Simulation summary

RPBE predicts that AuCu3Sn4 in P2/m has a ΔHf of -0.05 eV atom⁻¹.

Experiment gives CdSe2O5 (phase not stated) a formation enthalpy of -827.7 kJ/mol (298 K, approximate, derived from dissolution enthalpy, acid solution calorimetry). GGA-PBEsol predicts that CdSe2O5 in C2/c has a ΔHf of -0.95 eV atom⁻¹.

PET-OMat-S (machine-learned potential) gives YPtGa in P-62m a ΔHf of -1.09 eV atom⁻¹.

r²SCAN gives In5AlAs6 in P-4m2 (remark: doubtful: it includes the strain energy of another functional's geometry) a ΔHf of -0.42 eV atom⁻¹.

GGA-PBEsol gives CaAuGe in P-62m a ΔHf of -0.63 eV atom⁻¹.

GGA-PBEsol predicts that Cu2InScO4 in P-3m1 has a ΔHf of -1.77 eV atom⁻¹.

GGA-PBE gives Nb4V2As5 in Ibam a ΔHf of -0.45 eV atom⁻¹.

r²SCAN+rVV10 predicts that ScBa2TaO6 in Pmm2 (remark: doubtful: it includes the strain energy of another functional's geometry) has a ΔHf of -3.55 eV atom⁻¹.

GGA-PBE gives Ga7AsSb6 in R3m a ΔHf of -0.18 eV atom⁻¹.

GGA-PBE predicts that ReMoO6 in P4/nmm has a ΔHf of -1.80 eV atom⁻¹.

GGA-PBEsol predicts that Cs2AuCuO2 in C2/m has a ΔHf of -0.91 eV atom⁻¹.

GGA-PBE gives ordered CdSe0.75Te0.25 in Cm (remark: doubtful: it includes the strain energy of another functional's geometry) a ΔHf of -0.55 eV atom⁻¹.

r²SCAN predicts that Hf3Ta2S6Se4 in P3m1 (remark: doubtful: it includes the strain energy of another functional's geometry) has a ΔHf of -1.41 eV atom⁻¹.

SevenNet-l3i5 (machine-learned potential) predicts that NiAuCu2Sn4 in P3m1 has a ΔHf of -0.12 eV atom⁻¹.

PET-OMat-S (machine-learned potential) gives magnesium germanium phosphide (MgGeP2) in Pna21 a ΔHf of -0.33 eV atom⁻¹.

LDA predicts that Ni2CuIn in F-43m has a ΔHf of 0.01 eV atom⁻¹.